DFT results

Ca2MgPd2 (#71) / r2SCAN + Boltzmann transport (remark: this method missed its lab check) / electrical resistivity due to phonon scattering at 673 K, current along a: 14.0 μΩ cm / electrical resistivity due to phonon scattering at 673 K, current along b: 16.6 μΩ cm / electron-phonon resistivity at 673 K along [001]: 20.8 μΩ cm / ρph,avg at 673 K (average over directions): 16.7 μΩ cm
MgPd5P (P4/mmm) / PBEsol + Boltzmann transport (remark: the same calculation in r2SCAN missed its lab check) / electrical resistivity due to phonon scattering at 673 K, current along a: 31.4 μΩ cm / electron-phonon resistivity at 673 K along [001]: 20.8 μΩ cm / ρph,avg at 673 K (average over directions): 26.8 μΩ cm
HfCo2Si2 (#139) / PBEsol + Boltzmann transport (remark: the same calculation in r2SCAN missed its lab check) / electrical resistivity due to phonon scattering at 673 K, current along a: 47.0 μΩ cm / electron-phonon resistivity at 673 K along [001]: 19.2 μΩ cm / ρph,avg at 673 K (average over directions): 31.7 μΩ cm
delta-Pd2Al3 (P-3m1) / r2SCAN with spin–orbit coupling + Boltzmann transport (remark: the same calculation in r2SCAN missed its lab check) / electrical resistivity due to phonon scattering at 673 K, current along a: 13.8 μΩ cm / electron-phonon resistivity at 673 K along [001]: 19.7 μΩ cm / ρph,avg at 673 K (average over directions): 15.3 μΩ cm
Nb2AlC MAX phase (P63/mmc) / PBEsol + Boltzmann transport (remark: the same calculation in r2SCAN missed its lab check) / electrical resistivity due to phonon scattering at 673 K, current along a: 30.1 μΩ cm / electron-phonon resistivity at 673 K along [001]: 135 μΩ cm / ρph,avg at 673 K (average over directions): 40.7 μΩ cm
YCo2B2 (#139) / PBEsol + Boltzmann transport (remark: the same calculation in r2SCAN missed its lab check) / electrical resistivity due to phonon scattering at 673 K, current along a: 37.8 μΩ cm / electron-phonon resistivity at 673 K along [001]: 22.1 μΩ cm / ρph,avg at 673 K (average over directions): 30.6 μΩ cm
hcp Zn (P63/mmc) / PBEsol + Boltzmann transport / electrical resistivity due to phonon scattering at 673 K, current along a: 12.1 μΩ cm / electron-phonon resistivity at 673 K along [001]: 13.5 μΩ cm / ρph,avg at 673 K (average over directions): 12.5 μΩ cm
RuSb (#62) / r2SCAN with spin–orbit coupling + Boltzmann transport (remark: the same calculation in r2SCAN missed its lab check; the mean free path is too short for Boltzmann transport to be reliable) / electrical resistivity due to phonon scattering at 673 K, current along a: 227 μΩ cm / electrical resistivity due to phonon scattering at 673 K, current along b: 80.0 μΩ cm / electron-phonon resistivity at 673 K along [001]: 164 μΩ cm / ρph,avg at 673 K (average over directions): 131 μΩ cm
Rh2Si (Pnma) / r2SCAN + Boltzmann transport (remark: this method missed its lab check; the mean free path is too short for Boltzmann transport to be reliable) / electrical resistivity due to phonon scattering at 673 K, current along a: 126 μΩ cm / electrical resistivity due to phonon scattering at 673 K, current along b: 137 μΩ cm / electron-phonon resistivity at 673 K along [001]: 88.0 μΩ cm / ρph,avg at 673 K (average over directions): 113 μΩ cm
CaNi2Ge2 (#139) / r2SCAN + Boltzmann transport (remark: this method missed its lab check) / electrical resistivity due to phonon scattering at 673 K, current along a: 44.7 μΩ cm / electron-phonon resistivity at 673 K along [001]: 38.4 μΩ cm / ρph,avg at 673 K (average over directions): 42.4 μΩ cm
Al2NiSc (#63) / RPBE + Boltzmann transport (remark: the same calculation in r2SCAN missed its lab check) / electrical resistivity due to phonon scattering at 673 K, current along a: 32.0 μΩ cm / electrical resistivity due to phonon scattering at 673 K, current along b: 55.7 μΩ cm / electron-phonon resistivity at 673 K along [001]: 66.7 μΩ cm / ρph,avg at 673 K (average over directions): 46.7 μΩ cm
B19 MoIr / r2SCAN with spin–orbit coupling + Boltzmann transport (remark: the same calculation in r2SCAN missed its lab check; the phonons aren't converged) / electrical resistivity due to phonon scattering at 673 K, current along a: 33.7 μΩ cm / electrical resistivity due to phonon scattering at 673 K, current along b: 29.8 μΩ cm / electron-phonon resistivity at 673 K along [001]: 31.8 μΩ cm / ρph,avg at 673 K (average over directions): 31.7 μΩ cm
PtCd (#123) / r2SCAN + Boltzmann transport (remark: this method missed its lab check) / electrical resistivity due to phonon scattering at 673 K, current along a: 10.3 μΩ cm / electron-phonon resistivity at 673 K along [001]: 6.11 μΩ cm / ρph,avg at 673 K (average over directions): 8.36 μΩ cm
WC-type MoP / RPBE + Boltzmann transport (remark: the same calculation in r2SCAN missed its lab check) / electrical resistivity due to phonon scattering at 673 K, current along a: 32.3 μΩ cm / electron-phonon resistivity at 673 K along [001]: 24.5 μΩ cm / ρph,avg at 673 K (average over directions): 29.2 μΩ cm
ZrNiAl-type HfRuP / RPBE + Boltzmann transport (remark: the same calculation in r2SCAN missed its lab check; the phonons aren't converged; the lattice has imaginary phonons at 295 K in one or more functionals; the mean free path is too short for Boltzmann transport to be reliable) / electrical resistivity due to phonon scattering at 673 K, current along a: 926 μΩ cm / electron-phonon resistivity at 673 K along [001]: 194 μΩ cm / ρph,avg at 673 K (average over directions): 411 μΩ cm
MAX-phase V2GaC / r2SCAN + Boltzmann transport (remark: this method missed its lab check) / electrical resistivity due to phonon scattering at 673 K, current along a: 45.0 μΩ cm / electron-phonon resistivity at 673 K along [001]: 109 μΩ cm / ρph,avg at 673 K (average over directions): 55.9 μΩ cm
Pd5AgP (#123) / r2SCAN with spin–orbit coupling + Boltzmann transport (remark: the same calculation in r2SCAN missed its lab check) / electrical resistivity due to phonon scattering at 673 K, current along a: 22.8 μΩ cm / electron-phonon resistivity at 673 K along [001]: 26.8 μΩ cm / ρph,avg at 673 K (average over directions): 24.0 μΩ cm
Ta3B2 (#127) / r2SCAN + Boltzmann transport (remark: this method missed its lab check) / electrical resistivity due to phonon scattering at 673 K, current along a: 28.1 μΩ cm / electron-phonon resistivity at 673 K along [001]: 16.7 μΩ cm / ρph,avg at 673 K (average over directions): 22.9 μΩ cm
YCo2Si2 (I4/mmm) / r2SCAN + Boltzmann transport (remark: this method missed its lab check) / electrical resistivity due to phonon scattering at 673 K, current along a: 42.5 μΩ cm / electron-phonon resistivity at 673 K along [001]: 20.3 μΩ cm / ρph,avg at 673 K (average over directions): 31.2 μΩ cm
Ru / PBEsol + Boltzmann transport / electrical resistivity due to phonon scattering at 673 K, current along a: 15.9 μΩ cm / electron-phonon resistivity at 673 K along [001]: 12.2 μΩ cm / ρph,avg at 673 K (average over directions): 14.5 μΩ cm
hexagonal WC (#187) / r2SCAN + Boltzmann transport (remark: this method missed its lab check) / electrical resistivity due to phonon scattering at 673 K, current along a: 39.0 μΩ cm / electron-phonon resistivity at 673 K along [001]: 38.6 μΩ cm / ρph,avg at 673 K (average over directions): 38.9 μΩ cm
Ta2Si (#140) / RPBE + Boltzmann transport (remark: the same calculation in r2SCAN missed its lab check) / electrical resistivity due to phonon scattering at 673 K, current along a: 113 μΩ cm / electron-phonon resistivity at 673 K along [001]: 70.3 μΩ cm / ρph,avg at 673 K (average over directions): 94.0 μΩ cm
CrB-type ScSi / r2SCAN + Boltzmann transport (remark: this method missed its lab check) / electrical resistivity due to phonon scattering at 673 K, current along a: 117 μΩ cm / electrical resistivity due to phonon scattering at 673 K, current along b: 74.9 μΩ cm / electron-phonon resistivity at 673 K along [001]: 21.8 μΩ cm / ρph,avg at 673 K (average over directions): 44.3 μΩ cm
CaNi2Si2 (#139) / r2SCAN + Boltzmann transport (remark: this method missed its lab check) / electrical resistivity due to phonon scattering at 673 K, current along a: 32.7 μΩ cm / electron-phonon resistivity at 673 K along [001]: 29.8 μΩ cm / ρph,avg at 673 K (average over directions): 31.7 μΩ cm